Calculated properties

crystal & case & method & remark & result \\
\hline
α-cristobalite SiO2(101) with 4.9 single Si-OH groups per nm² & reaction O-H* + Hf(OMe)4 → O-Hf(OMe)3* + MeOH (first ligand exchange), 1.63 nm² cell & r2SCAN+rVV10 & this method missed its lab check on barriers & activation barrier (from the adsorbed state) 0.00 eV; transition-state energy (relative to the separated reactants) -1.50 eV; reverse barrier (from the adsorbed products) 0.58 eV; overall barrier (largest rise from any state to a later one, desorption included) 0.88 eV \\
gas-phase reaction YCp3(NCMe) → YCp3 + MeCN & NCMe: acetonitrile & a collision-limit estimate on r2SCAN-D4//PBE0-D3(BJ) & not checked against measurements & log10 of an upper bound on the high-pressure rate constant in s⁻¹ (200 °C) 10.0; log10 of an upper bound on the high-pressure rate constant in s⁻¹ (300 °C) 11.3; log10 of an upper bound on the high-pressure rate constant in s⁻¹ (400 °C) 12.2 \\
the reaction cyclo[CCH(O)CHCHCHCH]* → cyclo[CCCH(O)CHCHCH]* + H* on Rh(211) & - & r2SCAN+rVV10//rev-vdW-DF2 & the same calculation in rev-vdW-DF2 missed its lab check; the slab's lower magnetic state isn't used & activation barrier from the adsorbed reactant 0.62 eV \\
an adlayer of atomic N on Si/Ti-terminated C54-TiSi2(131) (axes a < b < c) & 1.11 nm² cell & rev-vdW-DF2 & the surface itself rearranges & work function (16.3 per nm²) 5.33 eV; mean Bader charge per adsorbate (16.3 per nm²) -2.06 e \\